HSE06 ΔSCF on r²SCAN+rVV10 geometries predicts that a surface Al atom (bonded to 4 O, and to F of the adsorbate; 1.4 Å below the adsorbate-free surface's top heavy atom) beside reacted MoF6 (split into F5MoO (with O from the slab, with no bond to the surface) and F (on Al)) on amorphous Al2O3 with 7.2 OH per nm² (coverage 0.90 per nm²) (remark: its lab check passed, but had no case like this; one small patch, and a learned potential made the glass; the surface is metastable, as it has a lower form; includes a rearrangement of the slab; other products may be lower) has a ΔBE(Al 2p3/2) vs. the substrate peak of 0.41 eV.
HSE06 ΔSCF on r²SCAN+rVV10 geometries gives a surface Al atom (bonded to 3 N, and to O of the adsorbate; 0.1 Å above the adsorbate-free surface's top heavy atom) beside the adsorbed product of the step MoO2Cl2 → MoO2Cl* + Cl* on bare (101̄0) face of AlN (surface coverage 1.08 nm⁻²) (remark: its lab check passed, but had no case like this; the product may have lower forms) a ΔBE(Al 2p3/2) vs. the substrate peak of 0.85 eV.
r²SCAN ΔSCF on r²SCAN+rVV10 geometries gives a surface Al atom (bonded to 6 Ni and 3 Al, and to O of the adsorbate; 0.2 Å above the adsorbate-free surface's top heavy atom; one of 2 alike) beside intact adsorbed Si(OEt)4 on bare (110) face of NiAl (surface coverage 1.08 nm⁻²) (remark: its lab check passed, but had no case like this; partly dissociated, with a bond stretched by over 18%) a ΔBE(Al 2p3/2) vs. the substrate peak of 0.36 eV, an Al 2p3/2 BE shift from the substrate line (initial-state part only) of 0.34 eV and an Al 2p3/2 XPS shift due to final-state effects, measured from the substrate's own peak of 0.02 eV.
RPBE ΔSCF on r²SCAN+rVV10 geometries gives a surface Al atom (bonded to 6 Ru and 4 Al, and to Al of the adsorbate; 0.1 Å below the adsorbate-free surface's top heavy atom) beside intact adsorbed AlMeCl2 on bare (110) face of RuAl (surface coverage 1.00 nm⁻²) (remark: its lab check passed, but had no case like this; at best metastable, as a reacted form is lower) a ΔBE(Al 2p3/2) vs. the substrate peak of 0.14 eV.